Simulation summary

Within r2SCAN+U shifted to the HSE06 gap, rhombohedral NaSc2UO6 (space group R3, #146) is found to have an optical absorption edge at 1 μm⁻¹ (direct transitions only) of 3.86 eV, a calculated onset energy in excess of the band gap Eg of 0.03 eV, an optical absorption edge at 10 μm⁻¹ (direct transitions only) of 5.34 eV, an α_direct at λ = 589 nm of 0.00 per μm and an ideal PCE at 0.5 μm absorber thickness (direct transitions only) of 0.1 %.
KCaPuBr6 (space group P-31c) was studied in r2SCAN+rVV10 shifted to the HSE06 gap, where its optical absorption edge at 1 μm⁻¹ (direct transitions only) equals 5.45 eV, its calculated onset energy in excess of the band gap Eg equals 1.85 eV, its optical absorption edge at 10 μm⁻¹ (direct transitions only) equals 6.15 eV, its α_direct at λ = 589 nm equals 0.00 per μm and its ideal PCE at 0.5 μm absorber thickness (direct transitions only) equals 0.0 %.
hexagonal KEuO2 (space group P63/mmc, #194) was studied in r2SCAN shifted to the HSE06 gap, where its optical absorption edge at 1 μm⁻¹ (direct transitions only) equals 3.84 eV, its calculated onset energy in excess of the band gap Eg equals 0.56 eV, its optical absorption edge at 10 μm⁻¹ (direct transitions only) equals 3.92 eV, its α_direct at λ = 589 nm equals 0.00 per μm and its ideal PCE at 0.5 μm absorber thickness (direct transitions only) equals 0.3 %.
NaGa(SO4)2 (space group C2/m) was studied in r2SCAN shifted to the HSE06 gap, where its optical absorption edge at 1 μm⁻¹ (direct transitions only) equals 7.51 eV, its calculated onset energy in excess of the band gap Eg equals 0.94 eV, its optical absorption edge at 10 μm⁻¹ (direct transitions only) equals 7.83 eV, its α_direct at λ = 589 nm equals 0.00 per μm and its ideal PCE at 0.5 μm absorber thickness (direct transitions only) equals 0.0 %.
Within r2SCAN+U+rVV10 shifted to the HSE06 gap, trigonal CsMo3I3Cl4 (space group P-31c, #163) is found to have an optical absorption edge at 1 μm⁻¹ (direct transitions only) of 3.53 eV, a calculated onset energy in excess of the band gap Eg of 0.02 eV, an optical absorption edge at 10 μm⁻¹ (direct transitions only) of 3.70 eV, an α_direct at λ = 589 nm of 0.00 per μm and an ideal PCE at 0.5 μm absorber thickness (direct transitions only) of 1.1 %.
monoclinic AgBiP2O7 (space group P21/c, #14) was studied in r2SCAN shifted to the HSE06 gap + spin-orbit coupling, where its optical absorption edge at 1 μm⁻¹ (direct transitions only) equals 4.12 eV, its calculated onset energy in excess of the band gap Eg equals 0.05 eV, its optical absorption edge at 10 μm⁻¹ (direct transitions only) equals 5.53 eV, its α_direct at λ = 589 nm equals 0.00 per μm and its ideal PCE at 0.5 μm absorber thickness (direct transitions only) equals 0.0 %.
Pm2O3 (space group C2/m) was studied in r2SCAN shifted to the HSE06 gap (remark: 4f levels left out), where its optical absorption edge at 1 μm⁻¹ (direct transitions only) equals 5.50 eV, its calculated onset energy in excess of the band gap Eg equals 0.32 eV, its optical absorption edge at 10 μm⁻¹ (direct transitions only) equals 5.94 eV, its α_direct at λ = 589 nm equals 0.00 per μm and its ideal PCE at 0.5 μm absorber thickness (direct transitions only) equals 0.0 %.
Within r2SCAN+rVV10 shifted to the HSE06 gap, triclinic C31H32BrN3O3 (space group P1, #1) is found to have an optical absorption edge at 1 μm⁻¹ (direct transitions only) of 3.93 eV, a calculated onset energy in excess of the band gap Eg of 0.01 eV, an optical absorption edge at 10 μm⁻¹ (direct transitions only) of 3.94 eV, an α_direct at λ = 589 nm of 0.00 per μm and an ideal PCE at 0.5 μm absorber thickness (direct transitions only) of 0.1 %.
monoclinic Y2CdF8 (space group C2/m, #12) was studied in r2SCAN shifted to the HSE06 gap, where its optical absorption edge at 1 μm⁻¹ (direct transitions only) equals 7.64 eV, its calculated onset energy in excess of the band gap Eg equals 0.16 eV, its optical absorption edge at 10 μm⁻¹ (direct transitions only) equals 8.30 eV, its α_direct at λ = 589 nm equals 0.00 per μm and its ideal PCE at 0.5 μm absorber thickness (direct transitions only) equals 0.0 %.
C8H12MgN2O8 (space group P21/c) was studied in r2SCAN+rVV10 shifted to the HSE06 gap, where its optical absorption edge at 1 μm⁻¹ (direct transitions only) equals 5.93 eV, its calculated onset energy in excess of the band gap Eg equals 0.22 eV, its optical absorption edge at 10 μm⁻¹ (direct transitions only) equals 6.11 eV, its α_direct at λ = 589 nm equals 0.00 per μm and its ideal PCE at 0.5 μm absorber thickness (direct transitions only) equals 0.0 %.
LaAl4Am3O12 (space group C2) was studied in r2SCAN shifted to the HSE06 gap, where its optical absorption edge at 1 μm⁻¹ (direct transitions only) equals 2.98 eV, its calculated onset energy in excess of the band gap Eg equals 0.28 eV, its optical absorption edge at 10 μm⁻¹ (direct transitions only) equals 3.07 eV, its α_direct at λ = 589 nm equals 0.00 per μm and its ideal PCE at 0.5 μm absorber thickness (direct transitions only) equals 4.3 %.
triclinic CsPuSiS4 (space group P-1, #2) was studied in r2SCAN+rVV10 shifted to the HSE06 gap, where its optical absorption edge at 1 μm⁻¹ (direct transitions only) equals 2.93 eV, its calculated onset energy in excess of the band gap Eg equals 0.01 eV, its optical absorption edge at 10 μm⁻¹ (direct transitions only) equals 4.58 eV, its α_direct at λ = 589 nm equals 0.00 per μm and its ideal PCE at 0.5 μm absorber thickness (direct transitions only) equals 5.1 %.
Within r2SCAN shifted to the HSE06 gap, BaAl2TiO6 (space group C2/c) is found to have an optical absorption edge at 1 μm⁻¹ (direct transitions only) of 5.86 eV, a calculated onset energy in excess of the band gap Eg of 0.03 eV, an optical absorption edge at 10 μm⁻¹ (direct transitions only) of 6.17 eV, an α_direct at λ = 589 nm of 0.00 per μm and an ideal PCE at 0.5 μm absorber thickness (direct transitions only) of 0.0 %.
monoclinic AgCuCrF6 (space group C2/c, #15) was studied in r2SCAN+U shifted to the HSE06 gap, where its optical absorption edge at 1 μm⁻¹ (direct transitions only) equals 3.28 eV, its calculated onset energy in excess of the band gap Eg equals 0.05 eV, its optical absorption edge at 10 μm⁻¹ (direct transitions only) equals 3.39 eV, its α_direct at λ = 589 nm equals 0.00 per μm and its ideal PCE at 0.5 μm absorber thickness (direct transitions only) equals 2.1 %.
ice XI (water) was studied in r2SCAN+rVV10 shifted to the HSE06 gap, where its optical absorption edge at 1 μm⁻¹ (direct transitions only) equals 7.70 eV, its calculated onset energy in excess of the band gap Eg equals 0.31 eV, its optical absorption edge at 10 μm⁻¹ (direct transitions only) equals 8.33 eV, its α_direct at λ = 589 nm equals 0.00 per μm and its ideal PCE at 0.5 μm absorber thickness (direct transitions only) equals 0.0 %.
Within r2SCAN+rVV10 shifted to the HSE06 gap, monoclinic CH5O3P (space group P21/c, #14) is found to have an optical absorption edge at 1 μm⁻¹ (direct transitions only) of 8.47 eV, a calculated onset energy in excess of the band gap Eg of 0.35 eV, an optical absorption edge at 10 μm⁻¹ (direct transitions only) of 9.54 eV, an α_direct at λ = 589 nm of 0.00 per μm and an ideal PCE at 0.5 μm absorber thickness (direct transitions only) of 0.0 %.
Within r2SCAN+rVV10 shifted to the HSE06 gap, monoclinic C9H14BrN (space group P21, #4) is found to have an optical absorption edge at 1 μm⁻¹ (direct transitions only) of 5.22 eV, a calculated onset energy in excess of the band gap Eg of 0.12 eV, an optical absorption edge at 10 μm⁻¹ (direct transitions only) of 5.51 eV, an α_direct at λ = 589 nm of 0.00 per μm and an ideal PCE at 0.5 μm absorber thickness (direct transitions only) of 0.0 %.
Within r2SCAN+rVV10 shifted to the HSE06 gap, rhombohedral Ag3PuCl6 (space group R-3, #148) is found to have an optical absorption edge at 1 μm⁻¹ (direct transitions only) of 4.08 eV, a calculated onset energy in excess of the band gap Eg of 0.71 eV, an optical absorption edge at 10 μm⁻¹ (direct transitions only) of 4.96 eV, an α_direct at λ = 589 nm of 0.00 per μm and an ideal PCE at 0.5 μm absorber thickness (direct transitions only) of 0.6 %.
triclinic C18H17BrOTi (space group P-1, #2) was studied in r2SCAN+rVV10 shifted to the HSE06 gap, where its optical absorption edge at 1 μm⁻¹ (direct transitions only) equals 3.44 eV, its calculated onset energy in excess of the band gap Eg equals 0.03 eV, its optical absorption edge at 10 μm⁻¹ (direct transitions only) equals 4.52 eV, its α_direct at λ = 589 nm equals 0.00 per μm and its ideal PCE at 0.5 μm absorber thickness (direct transitions only) equals 1.2 %.
triclinic C11H19NO6 (space group P-1, #2) was studied in r2SCAN+rVV10 shifted to the HSE06 gap, where its optical absorption edge at 1 μm⁻¹ (direct transitions only) equals 6.48 eV, its calculated onset energy in excess of the band gap Eg equals 0.02 eV, its optical absorption edge at 10 μm⁻¹ (direct transitions only) equals 7.90 eV, its α_direct at λ = 589 nm equals 0.00 per μm and its ideal PCE at 0.5 μm absorber thickness (direct transitions only) equals 0.0 %.
Within r2SCAN+U shifted to the HSE06 gap, La2NiMnO6 (space group C2/m) is found to have an optical absorption edge at 1 μm⁻¹ (direct transitions only) of 3.35 eV, a calculated onset energy in excess of the band gap Eg of 0.73 eV, an optical absorption edge at 10 μm⁻¹ (direct transitions only) of 3.39 eV, an α_direct at λ = 589 nm of 0.00 per μm and an ideal PCE at 0.5 μm absorber thickness (direct transitions only) of 1.5 %.
CsLiMnS2 (space group I-4m2) was studied in r2SCAN shifted to the HSE06 gap, where its optical absorption edge at 1 μm⁻¹ (direct transitions only) equals 3.95 eV, its calculated onset energy in excess of the band gap Eg equals 0.49 eV, its optical absorption edge at 10 μm⁻¹ (direct transitions only) equals 4.16 eV, its α_direct at λ = 589 nm equals 0.00 per μm and its ideal PCE at 0.5 μm absorber thickness (direct transitions only) equals 0.0 %.
monoclinic Li3ZrCl7 (space group Cm, #8) was studied in r2SCAN+rVV10 shifted to the HSE06 gap, where its optical absorption edge at 1 μm⁻¹ (direct transitions only) equals 4.74 eV, its calculated onset energy in excess of the band gap Eg equals 0.13 eV, its optical absorption edge at 10 μm⁻¹ (direct transitions only) equals 5.26 eV, its α_direct at λ = 589 nm equals 0.00 per μm and its ideal PCE at 0.5 μm absorber thickness (direct transitions only) equals 0.0 %.
Within r2SCAN+rVV10 shifted to the HSE06 gap, monoclinic NaVO2(IO3)2·H2O (space group P21, #4) is found to have an optical absorption edge at 1 μm⁻¹ (direct transitions only) of 4.51 eV, a calculated onset energy in excess of the band gap Eg of 0.09 eV, an optical absorption edge at 10 μm⁻¹ (direct transitions only) of 4.57 eV, an α_direct at λ = 589 nm of 0.00 per μm and an ideal PCE at 0.5 μm absorber thickness (direct transitions only) of 0.0 %.
Within r2SCAN shifted to the HSE06 gap, monoclinic bismuth selenite (space group P21/c, #14) is found to have an optical absorption edge at 1 μm⁻¹ (direct transitions only) of 4.87 eV, a calculated onset energy in excess of the band gap Eg of 0.09 eV, an optical absorption edge at 10 μm⁻¹ (direct transitions only) of 5.10 eV, an α_direct at λ = 589 nm of 0.00 per μm and an ideal PCE at 0.5 μm absorber thickness (direct transitions only) of 0.0 %.
Within r2SCAN shifted to the HSE06 gap, rhombohedral Sr2CuO2Cl (space group R-3m, #166) is found to have an optical absorption edge at 1 μm⁻¹ (direct transitions only) of 4.37 eV, a calculated onset energy in excess of the band gap Eg of 0.18 eV, an optical absorption edge at 10 μm⁻¹ (direct transitions only) of 4.51 eV, an α_direct at λ = 589 nm of 0.00 per μm and an ideal PCE at 0.5 μm absorber thickness (direct transitions only) of 0.0 %.
Within r2SCAN shifted to the HSE06 gap, trigonal NaAgHfF6 (space group P-31c, #163) is found to have an optical absorption edge at 1 μm⁻¹ (direct transitions only) of 6.20 eV, a calculated onset energy in excess of the band gap Eg of 0.99 eV, an optical absorption edge at 10 μm⁻¹ (direct transitions only) of 7.45 eV, an α_direct at λ = 589 nm of 0.00 per μm and an ideal PCE at 0.5 μm absorber thickness (direct transitions only) of 0.0 %.
Within r2SCAN shifted to the HSE06 gap, trigonal Pm6ZnSi2S14 (space group P3, #143) (remark: 4f levels left out) is found to have an optical absorption edge at 1 μm⁻¹ (direct transitions only) of 3.22 eV, a calculated onset energy in excess of the band gap Eg of 0.43 eV, an optical absorption edge at 10 μm⁻¹ (direct transitions only) of 3.53 eV, an α_direct at λ = 589 nm of 0.00 per μm and an ideal PCE at 0.5 μm absorber thickness (direct transitions only) of 3.6 %.
Within r2SCAN shifted to the HSE06 gap, LiAcOTe (space group P4/nmm) is found to have an optical absorption edge at 1 μm⁻¹ (direct transitions only) of 3.84 eV, a calculated onset energy in excess of the band gap Eg of 0.73 eV, an optical absorption edge at 10 μm⁻¹ (direct transitions only) of 4.11 eV, an α_direct at λ = 589 nm of 0.00 per μm and an ideal PCE at 0.5 μm absorber thickness (direct transitions only) of 0.3 %.
Within r2SCAN shifted to the HSE06 gap, tetragonal potassium tetrafluorobromate (space group I4/mcm, #140) is found to have an optical absorption edge at 1 μm⁻¹ (direct transitions only) of 6.44 eV, a calculated onset energy in excess of the band gap Eg of 1.32 eV, an optical absorption edge at 10 μm⁻¹ (direct transitions only) of 6.64 eV, an α_direct at λ = 589 nm of 0.00 per μm and an ideal PCE at 0.5 μm absorber thickness (direct transitions only) of 0.0 %.
monoclinic CoScCl6 (space group C2, #5) was studied in r2SCAN+U+rVV10 shifted to the HSE06 gap, where its optical absorption edge at 1 μm⁻¹ (direct transitions only) equals 3.60 eV, its calculated onset energy in excess of the band gap Eg equals 0.18 eV, its optical absorption edge at 10 μm⁻¹ (direct transitions only) equals 3.70 eV, its α_direct at λ = 589 nm equals 0.00 per μm and its ideal PCE at 0.5 μm absorber thickness (direct transitions only) equals 0.8 %.
Ba2ScCl7 (space group P21) was studied in r2SCAN+rVV10 shifted to the HSE06 gap, where its optical absorption edge at 1 μm⁻¹ (direct transitions only) equals 5.27 eV, its calculated onset energy in excess of the band gap Eg equals 0.20 eV, its optical absorption edge at 10 μm⁻¹ (direct transitions only) equals 5.66 eV, its α_direct at λ = 589 nm equals 0.00 per μm and its ideal PCE at 0.5 μm absorber thickness (direct transitions only) equals 0.0 %.